First-principles data

At the optB88-vdW//rev-vdW-DF2 level, OH* → H* + O* on O-precovered Ru(0001) (11.8 O atoms/nm²) (lateral cell area: 1.02 nm²) (remark: the same calculation in rev-vdW-DF2 missed its lab check on clean surfaces' barriers; the layer rearranges into a higher form than its reference, and a lower one may exist) shows an activation barrier relative to the adsorbed reactant of 1.42 eV, a reverse barrier referenced to the products adsorbed separately of 0.92 eV and a ΔEa,app (covered − clean), with gas-phase reference states of 0.99 eV.